a-InGaZnO4 at a low density of 5.53 g/cm³, O atom (bonded to 1 In, 1 Ga and 2 Zn; 2.61 Å from the defect) at an O vacancy (charge +2; the missing O was bonded to 1 In and 2 Ga; nearest metals In at 2.3 Å, Ga at 2.5 Å, Zn at 2.9 Å, Ga at 3.1 Å and Ga at 3.5 Å) | r2SCAN meta-GGA (remark: not checked against measurements; a learned potential made the glass; without the cell's charged background, about 0.2 eV higher per unit of positive charge; with the core hole its sign may differ) | initial-state O 1s binding-energy shift (relative to its element's mean in the defect-free film): 0.65 eV | initial-state O 1s binding-energy shift (relative to the same atom without the defect): 0.38 eV